Within a mean-field microkinetic model on optB88-vdW//rev-vdW-DF2 (worse than guessing on published processes), cobalt thermal ALD on the Co(0001) surface by alternating CoCl₂ and HCOOH pulses (doses: 10 Pa for 2 s then 100 Pa for 10 s, with 5 s purges) (remark: this model missed its lab check; growth may be false or begin too cold, as the functionals may put it too far downhill; unlimited, CVD-like growth from an endless supply of gas, with solid Co3O4 favoured) is found to have a net Co deposition per ALD cycle at 400 °C of 2.5 atoms/nm².
Within DD-r²SCAN, substitutional arsenic on the oxygen site (As_O) in ZnO (zinc oxide) (net spin 0 μB at charge +5 and 1 μB at charge +4, in a metastable form at charge +5) (remark: it has rearranged away from the named sites; one charge is never the lowest (negative U); the same atoms are lower as another defect; an unsure charge correction; one vibration describes it poorly; from an extrapolated curve; such barriers missed their lab check, and real ones can be far lower) is found to have a classical barrier for electron capture at charge state +5 (configuration-coordinate diagram) of 0.00 eV, a nonradiative electron capture barrier in the Marcus approximation, charge state +5 before capture of 0.01 eV and a hole capture barrier from Marcus theory (initial charge state +4) of 0.06 eV.
Within r²SCAN ΔSCF on r²SCAN+rVV10 geometries, an N atom (bonded to 2 C and Hf, and to Ir of the surface; one of 2 alike) of intact adsorbed HfCp(NMe2)3 on clean Ir(111) (coverage 0.98 per nm²) (remark: its lab check passed, but had no case like this; partly dissociated, with a bond stretched by over 18%) is found to have an EB(N 1s) (EF = 0, calibrated to one experimental line) of 398.19 eV.
Within r2SCAN, an O atom (bonded to 1 In, 1 Ga and 1 Zn at 1.82 to 2.04 Å) in amorphous multicomponent oxide with In, Ga and Zn cations in a mole ratio of 1:2:1 (defect-free, quenched sample 6) (remark: such values missed their lab check; a learned potential made the glass) is found to have a ¹⁷O quadrupolar coupling constant C_Q of 5.60 MHz and an electric-field-gradient (EFG) asymmetry η of 0.38.
a hexagonal wurtzite Al₀.₆₇Sc₀.₃₃N(0001) slab between the Ti-terminated (111) surfaces of two TiN electrodes shorted together (8 cation planes thick, ordered alloy with zigzag chains of the rarer cation, rock-salt TiN strained to fit the film, single domain, with In in place of all the outermost cations at its top interface, polarized toward the top interface) was studied in PBEsol on r²SCAN+rVV10 geometries (remark: not checked against measurements; the electrode is strained by up to 5.6%; an interface reacted), where its change in electron barrier height at the top interface relative to the stoichiometric interface equals -0.64 eV.
Within PBE0-D3(BJ)/SMD//B3LYP-D4 with no outer waters, 1:1 complex formation in water (Sb(H₃SiO₄)(OH)₂ + H₄SiO₄ ⇄ Sb(H₃SiO₄)₂(OH)(H₂O)) (ligand, in any protonation state: silicate) (remark: not checked against measurements, and ωB97M-V/SMD's mean absolute error on binding constants is 9.3 log units) is found to have a decimal logarithm of the equilibrium constant K at 25 °C of -0.4.
Within PBEsol on rescaled r²SCAN geometries, O at a vacancy trap on the N sublattice of Nb₂N (diniobium nitride) (P-31m, trigonal) (the lowest of the inequivalent N sites, O next to 6 Nb) (remark: not checked against measurements; includes the vacancy's move to another kind of site) is found to have a binding energy of interstitial oxygen to the vacancy excluding ZPE (positive for attraction) of 1.75 eV and a vacancy trap binding energy for the oxygen interstitial (attraction positive, r2SCAN ZPVE included) of 1.75 eV.
An O atom (bonded to 2 Ga and 1 Zn; 2.75 Å from the defect) at an O vacancy holding one H (charge -1; as H on metal; the missing O was bonded to 2 Ga and 1 Zn; nearest metals Zn at 1.8 Å, Ga at 1.9 Å, Ga at 2.1 Å, Zn at 2.7 Å and Ga at 3.4 Å) in amorphous gallium zinc oxide with an atomic Ga:Zn ratio of 1:2 was studied in HSE06 on r²SCAN geometries (remark: such values missed their lab check; a learned potential made the glass; metals trap two of the electrons, and in HSE06 such forms are almost never as stable as charge +1), where its ¹⁷O quadrupolar coupling constant C_Q equals 4.90 MHz.
Within transition-state theory with Eckart tunneling on PW6B95-D3(BJ)//ωB97X-D3(BJ), the gas-phase protolysis TaH3Cp2 + PH3 → TaH2(PH2)Cp2 + H2 (remark: the same calculation in ωB97M-V missed its lab check on rates) is found to have a log10 k at 100 °C (high-pressure limit, k in cm³ molecule⁻¹ s⁻¹) of -35.1, a log10 k at 200 °C (high-pressure limit, k in cm³ molecule⁻¹ s⁻¹) of -30.4, a log10 k at 300 °C (high-pressure limit, k in cm³ molecule⁻¹ s⁻¹) of -27.3 and a log10 k at 400 °C (high-pressure limit, k in cm³ molecule⁻¹ s⁻¹) of -25.1.
3C-SiC (F-43m) with Se on 3.12% of the Si sites (1.5×10²¹ cm⁻³) (periodic array of neutral dopants, at the undoped r2SCAN lattice, site symmetry -43m, no spin-orbit coupling) was studied in HSE06 on r²SCAN geometries (remark: not checked against measurements; another form is close in energy, and other methods may prefer it), where its free-electron count per dopant equals 2.
Within r2SCAN, an O atom (bonded to 4 In; 3.08 Å from the defect) at an O vacancy holding one H (charge +1; as H on metal; the missing O was bonded to 3 In and 1 Zn; nearest metals In at 1.8 Å, In at 2.0 Å, Zn at 2.2 Å, In at 2.4 Å and In at 3.4 Å) in amorphous indium zinc oxide with an atomic In:Zn ratio of 5:1 (remark: not checked against measurements; a learned potential made the glass; includes a lasting rearrangement of the glass; without the cell's charged background, about 0.2 eV higher per unit of positive charge; with the core hole its sign may differ) is found to have an initial-state O 1s core-level shift (CLS) from the mean O binding energy in the defect-free film of 0.16 eV and an O 1s binding energy shift without final-state effects, relative to the same atom in the absence of the defect of 0.21 eV.
An O atom (bonded to 1 In and 3 Ga at 1.83 to 2.60 Å) in amorphous indium gallium oxide with an atomic In:Ga ratio of 1:2 (defect-free, quenched sample 4) was studied in r2SCAN (remark: such values missed their lab check; a learned potential made the glass; the sign means little, as η is near 1), where its ¹⁷O quadrupolar coupling constant C_Q equals 2.75 MHz and its electric-field-gradient (EFG) asymmetry η equals 0.93.
Within HSE06, the calcium–nitrogen complex (Ca_Al–N_O) in alpha-alumina (charge -1, spin 1/2, about C1 symmetry, nucleus: Al with 5 O at 1.88 to 1.97 Å and 1 N at 1.96 Å, 1.96 Å from the atom with the most spin) (remark: the isotropic part lacks core polarization) is found to have an isotropic ²⁷Al HFCC of -21.1 MHz and a ²⁷Al dipolar hyperfine coupling b (A∥ = a_iso + 2b) of 1.10 MHz.
Within r²SCAN with a full core hole, an O atom (neighbours In at 2.05 Å (which has 5 O), In at 2.06 Å (5 O), In at 2.16 Å (6 O); 2.6 Å from the defect) at an O vacancy (charge +2; the missing O was bonded to 4 In; nearest metals In at 2.3 Å, In at 2.4 Å, In at 2.5 Å, In at 2.8 Å and In at 3.0 Å) in amorphous indium gallium oxide with an atomic In:Ga ratio of 2:1 (1 eV broadening, energy scale calibrated to ZnO's measured peak) (remark: not checked against measurements; a learned potential made the glass) is found to have an O K-edge XAS peak cross-section (1st of 4 peaks) of 0.96 Mb, an O K-edge XANES peak height (absolute cross section, 2nd of 4 peaks) of 0.58 Mb, a σ_peak (O K-edge XAS, peak 3 of 4) of 0.62 Mb and a maximum cross-section of the 4th of 4 peaks in the O K-edge absorption spectrum of 0.42 Mb.
Within PBEsol, F on O's site next to a vacancy of O in cubic Sc2O3 (Ia-3) (in the lowest form on its migration path) (remark: a rival form or path lies close; not checked against measurements) is found to have a relaxation volume in charge state +1 with the Fermi level at the valence band maximum of 0.9 Å³ and an Ω_rel for q = +1 with EF at the conduction-band minimum of 1.9 Å³.
Sb-for-Ta substitution in amorphous Ir₄₅Ta₅₅ (mean over sites) was studied in PBEsol on r²SCAN geometries (remark: not checked against measurements; a learned potential made the glass; only 2 sites gave a value), where its E_sub (vs. bulk Sb and bulk Ta) equals 0.91 eV.